Computed values

According to r²SCAN, La2Co3IrSi4 [P-4m2] has a G-modulus of 85.9 GPa, an E of 210 GPa, a Poisson's ratio σ of 0.22, a density of 7.62 g cm⁻³, a hydrostatic bulk modulus of 122 GPa and a universal anisotropy factor AU of 0.67. At the r²SCAN level, Ba3Zn4Ga4 [Immm] shows an interband part of Im ε(ω) at a photon energy of 3 eV of 11 and an interband part of Im ε(ω) at a photon energy of 5 eV of 5.1. At the r²SCAN level, Ru2AlB2 [I4/mmm] shows a per-atom electron population of the occupied Ru(4d) states of 7.3, an occupied Ru 4d band centre relative to EF of -2.66 eV, a per-atom electron population of the occupied Al(3p) states of 2.0, an occupied Al 3p band centre relative to EF of -3.37 eV, a per-atom electron population of the occupied B(2p) states of 2.2 and an occupied B 2p band centre relative to EF of -4.33 eV. According to r²SCAN, ordered Zr2In0.5Ga0.5 [P4/mcc] has an average QTAIM atomic volume of Zr of 20.1 Å3, an average QTAIM atomic volume of In of 26.5 Å3 and an average QTAIM atomic volume of Ga of 23.1 Å3. At the r²SCAN level, SrNiGa6 [P4/mmm] shows a volume of 18.3 Å³ per atom. At the r²SCAN level, Ca2Ag4Zn3Ga [P-4m2] shows an interband part of Im ε(ω) at a photon energy of 0.5 eV of 97, an interband part of Im ε(ω) at a photon energy of 0.75 eV of 55, an interband part of Im ε(ω) at a photon energy of 1 eV of 37, an interband part of Im ε(ω) at a photon energy of 1.25 eV of 29, an interband part of Im ε(ω) at a photon energy of 1.5 eV of 18 and an interband part of Im ε(ω) at a photon energy of 2 eV of 7.9. At the r2SCAN+SOC level, Ga(SeH)Se [Pna21] shows a SOC-induced valence-band spin splitting of 0.00 meV, a valence-band spin-splitting strength αv of 0.05 eV Å, a magnitude of the conduction-band spin splitting of 0.00 meV and a conduction-band spin-splitting constant α of 0.13 eV Å. According to r²SCAN, the 119Sn Mössbauer spectrum of Au2PdSn [P4/mmm] has an isomer shift (IS) at the Sn site relative to CaSnO3 or SnO2 of 1.81 mm/s, a tin quadrupole splitting Δ of -0.35 mm/s, a Vzz(Sn) of 4.20 ×10²¹ V/m² and an EFG asymmetry (Sn) of 0.00. At the r²SCAN level, CaYGa4 [I-4m2] shows an unscreened Drude plasma energy of 4.41 eV, a minimum unscreened plasma energy over polarizations of 3.91 eV, a lowest plasmon energy ħω_pl of 13.68 eV, a total solar absorptance of an opaque surface of 49 %, a visible light transmittance of a 10 nm film of 32 % and a width of the photon-energy range with hyperbolic dispersion of 0.00 eV. According to r2SCAN shifted to the HSE06 gap, RbTcF6 [R-3m] has a calculated optical absorption onset relative to Eg of 0.04 eV, a direct absorption edge (α = 10 μm⁻¹) of 2.15 eV, an α at 589 nm (direct transitions only) of 3.7 per μm and a theoretical maximum power conversion efficiency of a 0.5 μm thick solar cell from direct absorption of 8.0 %. According to r2SCAN+U+rVV10, ungemachite (K3Na8Fe(NO3)2(SO4)6·6H2O) has a NN H–O separation of 0.98 angstrom, a NN N–O separation of 1.25 angstrom, a NN S–O separation of 1.47 angstrom, a NN Fe–O separation of 2.00 angstrom, a NN Na–O separation of 2.30 angstrom and a NN K–O separation of 2.79 angstrom. According to r²SCAN, Pd2Pt3Cu [C2/c] has a Re(ε) at 633 nm of -20 and an imaginary part of the dielectric constant at a wavelength of 633 nm of 20. At the r²SCAN level, TiPtZn [P-62m] shows a Ti-projected spin moment magnitude from a calculation with spin-orbit coupling of 0.45 μB and a net μ_spin (SOC) of 0.57 μB per formula unit. At the r²SCAN level, Ca2Mg3Pt2In [Cm] shows an interband part of Im ε(ω) at a photon energy of 3 eV of 8.8 and an interband part of Im ε(ω) at a photon energy of 5 eV of 3.5. According to r²SCAN, Ni3Ge [Fm-3m] has a Re(ε) at 633 nm of -3.9 and an imaginary part of the dielectric constant at a wavelength of 633 nm of 13. According to r2SCAN+rVV10, C10H12BN3O2 [Pc] has a heat of formation of -0.28 eV atom⁻¹. At the r²SCAN level, TiNi9Sn2 [P4/mmm] shows a plasma frequency of 2.24 eV, a √⟨v_F²⟩ of 2.38 ×10⁵ m/s, a ρ·λ of 28.2 ×10⁻¹⁶ Ω m², a minimum unscreened plasma frequency of 2.08 eV, a maximum Drude plasma frequency of 2.31 eV and a product of resistivity and electron mean free path along the most favourable axis of 26.5 ×10⁻¹⁶ Ω m². At the HSE06 level, Rh2Zn [Cm] shows a calculated bandgap of 0.00 eV. At the r2SCAN+rVV10 level, Zn2SiTe4 [P-42m] shows an average QTAIM atomic volume of Zn of 16.9 Å3, an average QTAIM atomic volume of Si of 15.1 Å3 and an average QTAIM atomic volume of Te of 42.2 Å3. At the r²SCAN level, Nb6BiSb [Pm-3] shows an interband part of Im ε(ω) at a photon energy of 0.5 eV of 95, an interband part of Im ε(ω) at a photon energy of 0.75 eV of 56, an interband part of Im ε(ω) at a photon energy of 1 eV of 41, an interband part of Im ε(ω) at a photon energy of 1.25 eV of 37, an interband part of Im ε(ω) at a photon energy of 1.5 eV of 40 and an interband part of Im ε(ω) at a photon energy of 2 eV of 29. At the r²SCAN level, Ca2PdPt4Si3 [P-4m2] shows a heat of formation of -0.91 eV atom⁻¹. At the r²SCAN level, Mg2Co3Ni [R-3m] shows a ρλ along the worst axis of 10.2 ×10⁻¹⁶ Ω m² and a spin polarisation of the current of 53 %. At the r²SCAN level, Sc3Co4Ga2 [C2/m] shows a Sc 3d PDOS at EF (states/eV/Sc atom) of 0.65, a Co 3d PDOS at EF (states/eV/Co atom) of 0.64, a Ga 4s PDOS at EF (states/eV/Ga atom) of 0.018 and a Ga 4p PDOS at EF (states/eV/Ga atom) of 0.34. At the r²SCAN level, double perovskite La2MgIrO6 shows a per-atom electron population of the occupied O(2p) states of 4.9 and a band center ε_2p − E_VBM of occupied O states of -3.85 eV.